DFT results

According to DFT (r2SCAN), a neutral Sb monovacancy (V_{Sb}) (site 2 of 2) in Ag1 Al1 O12 Sb4 [P2/m] (36-site supercell) (remark: doubtful) has a density of states within about 0.4 eV of the Fermi energy of 0.432 states/eV per atom.
According to DFT (PBE), a neutral Ni vacancy in LaNiSi [I41md] (30-atom cell) has a density of states within about 0.4 eV of the Fermi energy of 0.809 states/eV per atom.